Simulation summary

We ran PBEsol on Ag$_{2}$BaInSn (#44) and found that its E$_{f}$ is -0.37 eV atom⁻¹.
We ran r²SCAN on In$_\text{Po}$ in Br$_{6}$Cs$_{2}$Po (#225) (on 1 of 4 sublattice sites) and found that its calculated largest spacing between adjacent energy levels near the Fermi level is 2.776 eV and its calculated E$_{LUMO}$ − E$_{HOMO}$ is 0.000 eV.
We ran r²SCAN+D3(BJ) on a two-dimensional structure of Cu$_{2}$S$_{4}$V (#111) (2-layer) and found that its ⟨d$_{NN}$⟩ is 2.194 angstrom, its geometric thickness (center to center of the outermost atoms) is 7.396 angstrom and its average spacing between adjacent layers is 4.932 angstrom.
We ran v2-sregTM on a (001)-oriented AuCu$_{2}$ surface (#141) (5.7 Å thick layer) (remark: doubtful) and found that its work function Φ is 4.83 eV.
We ran r²SCAN+SOC on a neutral Cu vacancy in Au2CuSn3 (P312) (36-atom cell) and found that its density of states within about 0.4 eV of the Fermi energy is 0.370 states/eV per atom.
We ran r²SCAN+SOC on Cu$_{2}$YZn (#62) and found that its density of states within about 0.4 eV of the Fermi energy is 0.477 states/eV per atom.
When V_In (q = 0) (site 1 of 4) in trigonal AlGaIn4Sb6 (P3m1, no. 156) (vs. pure elements, 36 atoms/cell) is calculated with PBEsol (remark: doubtful), the E$_{f}$ is 2.00 eV.
When the (001) surface of Ag4Cu (P4/nmm) (19.1 Å film) is calculated with r²SCAN, the work function Φ is 4.24 eV.
We ran PET-OMAD-S (machine-learned potential) on CaGe$_{2}$Rh$_{3}$ (#191) and found that its elastic stiffness coefficient c$_{44}$ is 81.83 GPa, its ν$_{VRH}$ is 0.280, its longitudinal wave speed c$_{L}$ in a polycrystal is 5.469 km s⁻¹, its transverse elastic wave velocity in the polycrystal is 3.022 km s⁻¹ and its θ$_{D}$^el is 392.0 K.
We ran PBEsol on a (110)-oriented CoHfInNi surface (#216) (8.7 Å thick layer) and found that its density of states within about 0.2 eV of the Fermi energy is 0.819 states/eV per atom and its largest local magnetic moment (spin contribution) is 0.000 μ_B.
When a two-dimensional structure of CSb$_{2}$Ta$_{2}$ (#166) (1L) is calculated with HSE06+D3(BJ), the calculated VBM–CBM gap is 0.00 eV.
We ran r²SCAN+SOC on a (100)-oriented Cu$_{2}$La$_{3}$Zn$_{7}$ surface (#12) (4.4 Å thick layer) and found that its calculated VBM–CBM gap is 0.00 eV.
We ran HISS on a (10$\bar{1}$0)-oriented Cs$_{3}$CuRb$_{2}$Sb$_{2}$ surface (#166) (9.0 Å thick layer) and found that its EA is 1.39 eV.
We ran PBEsol on Pt4CoCuAl6 (I4/mmm) (remark: doubtful: the cell and its end members may not have kept one structure) and found that its mixing energy relative to Pt$_{2}$CoAl$_{3}$ and Pt$_{2}$CuAl$_{3}$ in the P4/mmm structure is 3.765 meV per atom.
When a (100)-oriented B$_{2}$CNi$_{2}$Y surface (#139) (7.0 Å thick layer) is calculated with r²SCAN, the work function Φ is 4.07 eV.
We ran BEEF-vdW on a (001)-oriented Mo$_{2}$Nb$_{2}$Zr surface (#63) (4.7 Å thick layer) and found that its work function Φ is 4.43 eV.
We ran r²SCAN on Ga$_\text{Si}$ (site 1 of 2) in C$_{5}$MoSi$_{2}$Ta$_{2}$ (#156) (on 1 of 8 sublattice sites) and found that its substitution energy E$_{sub}$ is 0.47 eV.
When SrLaCoH6 (F-43m) is calculated with PBEsol+DMFT, the largest long-lived d-shell local moment in the paramagnetic state is 0.562 μ_B, the highest instantaneous on-site magnetic moment of the d electrons is 1.364 μ_B and the quasi-particle mass in units of the bare band mass is 1.725.
When V$_\text{Br}$[0] in BaBiBrCa (#166) (32-atom simulation cell, with respect to the elemental phases) is calculated with PBEsol, the E$_{f}$ is 3.93 eV.
When a (100)-oriented Nb$_{7}$Ti surface (#139) (11.5 Å thick layer) is calculated with HSEsol (remark: doubtful: it includes the strain energy of another functional's geometry), the specific surface energy is 2.36 J m⁻².
When Sb$_\text{Ge}$ in Ge$_{3}$Y$_{5}$ (#193) (on 1 of 12 sublattice sites) is calculated with r²SCAN, the cell parameter a is 8.538 angstrom, the unit-cell parameter c is 6.430 angstrom, the average bond length at the dopant site (11 nearest neighbors) is 3.287 angstrom and the ΔV/V (per-atom volumes) is 0.838 %.
When AlSb (#8) is calculated with HSE06 (remark: doubtful: it includes the strain energy of another functional's geometry), the E$_{f}$ is 0.13 eV atom⁻¹. When AlSb (cubic, F-43m) is measured, the formation enthalpy is -50.2 kJ/mol, or -0.26 eV/atom (298 K).
We ran HSEsol on a (110)-oriented AgBiMg surface (#216) (16.4 Å thick layer) and found that its calculated VBM–CBM gap is 0.00 eV.
When Hf$_\text{Ta}$ in Fe$_{4}$ScTa (#216) (on 1 of 4 sublattice sites) is calculated with MS-B86bl (remark: doubtful), the net spin magnetic moment per cell is 27 μ_B.